{"formula": "AlInO₃(112̄0)", "sg": "R3c, #161", "case": "d_slab = 7.7 Å", "xc": "LDA", "remark": "doubtful: it includes the strain energy of another functional's geometry", "surface energy [J/m2]": 1.62}
{"formula": "alpha-argentic fluoride", "case": "two-dimensional crystal, 4 layers thick", "xc": "LDA", "cleavage energy [J/m2]": 0.68}
{"formula": "Hf₂ZrTi₃NiAl₂", "sg": "Pm, #6", "xc": "PBEsol", "density [g/cm³]": 7.392, "mean distance to the nearest neighbour [Å]": 2.661, "lattice constant a [Å]": 7.589, "lattice constant b [Å]": 3.167, "lattice constant c [Å]": 7.597, "β of the conventional cell [°]": 119.9}
{"formula": "cadmium monoxide(110)", "sg": "Fm3̄m, #225", "case": "d_slab = 9.9 Å", "xc": "MACE-MPA-0 (machine-learned potential)", "surface energy [J/m2]": 1.09, "lab value": "CdO (Fm-3m): mean surface energy 0.5 J/m² (rough surface enthalpy from heat of dissolution of powder, heat of solution calorimetry)"}
{"formula": "MoVS4", "sg": "P-6m2", "case": "neutral V-on-Mo antisite, 24-atom cell, from the pure elements", "xc": "SevenNet-l3i5 (machine-learned potential)", "remark": "doubtful: it includes the strain energy of another functional's geometry", "formation energy [eV]": -0.04}
{"formula": "In₄B₂As₃P₃", "sg": "P1, #1", "xc": "PBE+D4", "remark": "doubtful: it includes the strain energy of another functional's geometry", "formation energy [eV/atom]": -0.04}
{"formula": "AgCuAl₂", "sg": "P4mm, #99", "xc": "PBE+D3", "remark": "doubtful", "mean Fermi velocity [10⁵ m/s]": 7.880}
{"formula": "GaAl₂BP₄", "sg": "Pmm2, #25", "case": "B-site Si, 1 in every 4 substituted", "xc": "PBEsol", "remark": "doubtful", "substitution energy [eV]": -0.61}